DFT results

amorphous SiO2 bearing 4.1 fluorine atoms per square nanometer, reaction RuO4 → RuO4 (which only trades O with the surface, and is left with no bond to it), 1.45 nm² cell, gas at 10 Pa | transition-state theory on r²SCAN+rVV10 (remark: this method missed its lab check on sticking probabilities; one patch of a glass that a learned potential made; the slab has a lower form; with estimated vibrations) | Arrhenius activation energy for reaction from the adsorbed state (250 °C): 2.31 eV | log₁₀ of the Arrhenius prefactor for the surface reaction starting from the adsorbed state, in s⁻¹, at 250 °C: 11.1 | log10 of the forward rate constant from the adsorbed state (s⁻¹) at 250 °C: -11.1 | log10 of the fraction of impinging molecules that react at 250 °C: -22.4
bare Cu(111) surface, reaction [C5H4N]* + Ru(tmm)(CO)3 → [C5H4N]Ru(tmm)(CO)2* + CO (Ru(tmm)(CO)3 = tricarbonyl(trimethylenemethane)ruthenium) at a full inhibitor layer of pyridine (bound by pyridine → C5H4N* + ½ H2; 4.7 per nm²), 1.48 nm² cell, gas at 10 Pa | transition-state theory on optB88-vdW//r²SCAN+rVV10 (remark: not checked against measurements; from a constrained structure, not a true saddle; with estimated vibrations) | Arrhenius activation energy for reaction from the adsorbed state (250 °C): 2.89 eV | log10 of the forward rate constant from the adsorbed state (s⁻¹) at 250 °C: -14.8 | log10 of the fraction of impinging molecules that react at 250 °C: -27.6
bare Ru(0001) surface, reaction Ru(tmm)(CO)3 → C7H5O3Ru* + H* (by C-H scission; Ru(tmm)(CO)3 = tricarbonyl(trimethylenemethane)ruthenium) at a full inhibitor layer of HCOOH (bound by HCOOH → CHO2* + ½ H2; 7.6 per nm²), less one molecule per cell,, 1.57 nm² cell, gas at 10 Pa | transition-state theory on rev-vdW-DF2//r²SCAN+rVV10 (remark: not checked against measurements; an unconfirmed saddle; the inhibitors move aside, over an unknown barrier; with estimated vibrations) | Arrhenius activation energy for reaction from the adsorbed state (250 °C): 1.73 eV | log10 of the forward rate constant from the adsorbed state (s⁻¹) at 250 °C: -3.6 | common logarithm of the rate coefficient for the reverse process (per second) at 250 °C: 11.0 | log10 of the fraction of impinging molecules that react at 250 °C: -16.3
amorphous Si3N4 film surface with NH2 and NH site densities of 4.3 and 4.3 nm⁻², respectively, reaction N-H* + MoCl5 → N-MoCl4* + HCl at a full inhibitor layer of CF3COOH (bound by CF3COOH + NH2* → C2O2F3* + NH3; 3.4 per nm²), less one molecule per cell,, 1.16 nm² cell, gas at 10 Pa | transition-state theory on optB88-vdW//r²SCAN+rVV10 (remark: not checked against measurements; its edge-sharing tetrahedra may be unusually reactive; one patch of a glass that a learned potential made; the slab has a lower form; with estimated vibrations) | Arrhenius activation energy for reaction from the adsorbed state (400 °C): 1.28 eV | log10 of the forward rate constant from the adsorbed state (s⁻¹) at 400 °C: 3.6 | common logarithm of the rate coefficient for the reverse process (per second) at 400 °C: 12.2 | log10 of the fraction of impinging molecules that react at 400 °C: -5.5
TiN(100) (clean surface), reaction imidazole → C3H3N2* + H* (by C-H scission, on the surface's metal atoms), 1.16 nm² cell, gas at 10 Pa | transition-state theory on rev-vdW-DF2//r²SCAN+rVV10 (remark: this method missed its lab check on sticking probabilities; its electronic state is in doubt) | Arrhenius activation energy for reaction from the adsorbed state (250 °C): 1.00 eV | log10 of the forward rate constant from the adsorbed state (s⁻¹) at 250 °C: 2.9 | common logarithm of the rate coefficient for the reverse process (per second) at 250 °C: 6.2 | log10 of the fraction of impinging molecules that react at 250 °C: -5.0
amorphous HfO2 with 6.7 OH per nm², reaction [C4H9S]* + HfCp(NMe2)3 → NMe2* + [C4H9S]Hf(C5H5)(NMe2)2 (HfCp(NMe2)3 = (cyclopentadienyl)tris(dimethylamido)hafnium) at a full inhibitor layer of butanethiol (bound by BuSH + OH* → C4H9S* + H2O; 3.3 per nm²), 1.19 nm² cell, gas at 10 Pa | transition-state theory on optB88-vdW//r²SCAN+rVV10 (remark: not checked against measurements; from a constrained structure, not a true saddle; one patch of a glass that a learned potential made; with estimated vibrations) | Arrhenius activation energy for reaction from the adsorbed state (250 °C): 1.40 eV | log10 of the forward rate constant from the adsorbed state (s⁻¹) at 250 °C: -1.8 | common logarithm of the rate coefficient for the reverse process (per second) at 250 °C: 4.1 | log10 of the fraction of impinging molecules that react at 250 °C: -11.5
bare W(110) surface, reaction [C8H18O3P]H* + HfCp(NMe2)3 → [C8H18O3P]Hf(C5H5)(NMe2)2* + HNMe2 (HfCp(NMe2)3 = (cyclopentadienyl)tris(dimethylamido)hafnium) at a full inhibitor layer of octylphosphonic acid (bound by OctPO3H2 → PC8H18O3* + ½ H2; 5.4 per nm²), 1.48 nm² cell, gas at 10 Pa | transition-state theory on rev-vdW-DF2//r²SCAN+rVV10 (remark: not checked against measurements; from a constrained structure, not a true saddle; with estimated vibrations) | Arrhenius activation energy for reaction from the adsorbed state (250 °C): 9.94 eV | log10 of the forward rate constant from the adsorbed state (s⁻¹) at 250 °C: -87.6 | log10 of the fraction of impinging molecules that react at 250 °C: -102.7
amorphous TiO2 with 4.1 OH per nm², reaction O-H* + MoO2Cl2 → O-MoO2Cl* + HCl at a full inhibitor layer of trimethoxy(propyl)silane (bound by Si(nPr)(OMe)3 + H* → SiC5H13O2* + CH4O; 2.0 per nm²), 1.46 nm² cell, gas at 10 Pa | transition-state theory on rev-vdW-DF2//r²SCAN+rVV10 (remark: not checked against measurements; from a constrained structure, not a true saddle; one patch of a glass that a learned potential made; the products lie above the transition state; with estimated vibrations) | Arrhenius activation energy for reaction from the adsorbed state (400 °C): 0.62 eV | log10 of the forward rate constant from the adsorbed state (s⁻¹) at 400 °C: 8.6 | log10 of the fraction of impinging molecules that react at 400 °C: -0.9
a-Al2O3 with a surface OH coverage of 7.2 per nm², reaction O-[C2H6ClSi]* + MoO2Cl2 → O-MoO2Cl* + [C2H6ClSi]Cl at a full inhibitor layer of dichlorodimethylsilane (bound by SiMe2Cl2 + H* → SiC2H6Cl* + HCl; 3.6 per nm²), 1.11 nm² cell, gas at 10 Pa | transition-state theory on ωB97M-V//r²SCAN+rVV10 (remark: not checked against measurements; one patch of a glass that a learned potential made; the slab has a lower form; with estimated vibrations) | Arrhenius activation energy for reaction from the adsorbed state (400 °C): 2.00 eV | log10 of the forward rate constant from the adsorbed state (s⁻¹) at 400 °C: -2.6 | common logarithm of the rate coefficient for the reverse process (per second) at 400 °C: 8.8 | log10 of the fraction of impinging molecules that react at 400 °C: -16.6
bare Mo(110) surface, reaction [C2H5O]* + Mo(NtBu)2(NMe2)2 → NMe2* + [C2H5O]Mo(NtBu)2(NMe2) (Mo(NtBu)2(NMe2)2 = bis(tert-butylimido)bis(dimethylamido)molybdenum) at a full inhibitor layer of ethanol (bound by EtOH → C2H5O* + ½ H2; 5.9 per nm²), 1.54 nm² cell, gas at 10 Pa | transition-state theory on optB88-vdW//r²SCAN+rVV10 (remark: not checked against measurements; from a constrained structure, not a true saddle; with estimated vibrations) | Arrhenius activation energy for reaction from the adsorbed state (250 °C): 1.78 eV | log10 of the forward rate constant from the adsorbed state (s⁻¹) at 250 °C: -7.6 | common logarithm of the rate coefficient for the reverse process (per second) at 250 °C: 5.9 | log10 of the fraction of impinging molecules that react at 250 °C: -18.9
a-Ta2O5 with a surface OH coverage of 4.7 per nm², reaction [C2H5O]* + MoCl5 → Cl* + [C2H5O]MoCl4 at a full inhibitor layer of ethanol (bound by EtOH + OH* → C2H5O* + H2O; 4.7 per nm²), less one molecule per cell,, 1.27 nm² cell, gas at 10 Pa | transition-state theory on rev-vdW-DF2//r²SCAN+rVV10 (remark: not checked against measurements; from a constrained structure, not a true saddle; one patch of a glass that a learned potential made; the slab has a lower form; the top may be a constrained point on the way into the layer; with estimated vibrations) | Arrhenius activation energy for reaction from the adsorbed state (400 °C): 0.70 eV | log10 of the forward rate constant from the adsorbed state (s⁻¹) at 400 °C: 7.3 | log10 of the fraction of impinging molecules that react at 400 °C: -3.7
hydroxylated m-ZrO2(-111) surface (4.5 bridging OH/nm²), reaction Ru(dmbd)(CO)3 → Ru(dmbd)(CO)2* + CO (Ru(dmbd)(CO)3 = tricarbonyl(2,3-dimethylbutadiene)ruthenium), 1.33 nm² cell, gas at 10 Pa | transition-state theory on HSE06-D3(BJ)//r²SCAN+rVV10 (remark: r2SCAN+rVV10 missed its lab check on sticking probabilities) | Arrhenius activation energy for reaction from the adsorbed state (250 °C): 1.56 eV | log10 of the forward rate constant from the adsorbed state (s⁻¹) at 250 °C: -3.0 | common logarithm of the rate coefficient for the reverse process (per second) at 250 °C: 9.9 | log10 of the fraction of impinging molecules that react at 250 °C: -11.2
Cu2O(100) with 5.6 bridging OH per nm² (a model of copper's native oxide), reaction [C6H6N]* + MoCl5 → Cl* + [C6H6N]MoCl4 at a full inhibitor layer of aniline (bound by aniline + OH* → C6H6N* + H2O; 4.2 per nm²), 1.43 nm² cell, gas at 10 Pa | transition-state theory on r²SCAN+rVV10 (remark: not checked against measurements; a surface atom is drawn up, over an unknown barrier; from a constrained structure, not a true saddle; its electronic state is in doubt; the adsorbed precursor is ionized, so this holds only at about one per cell; with estimated vibrations) | Arrhenius activation energy for reaction from the adsorbed state (400 °C): 1.86 eV | log₁₀ of the Arrhenius prefactor for the surface reaction starting from the adsorbed state, in s⁻¹, at 400 °C: 12.8 | log10 of the forward rate constant from the adsorbed state (s⁻¹) at 400 °C: -1.1
H-terminated 4H-SiC(0001) (one H per surface Si atom), reaction Si-H* + SiMe3(NMe2) → Si-SiMe3* + HNMe2 (SiMe3(NMe2) = (dimethylamino)trimethylsilane), 0.98 nm² cell, gas at 10 Pa | transition-state theory on HSE06-D3(BJ)//r²SCAN+rVV10 (remark: r2SCAN+rVV10 missed its lab check on sticking probabilities; on the hexagonally stacked one of this polytype's two terraces) | Arrhenius activation energy for reaction from the adsorbed state (250 °C): 2.86 eV | log10 of the forward rate constant from the adsorbed state (s⁻¹) at 250 °C: -17.7 | common logarithm of the rate coefficient for the reverse process (per second) at 250 °C: -8.8 | log10 of the fraction of impinging molecules that react at 250 °C: -29.9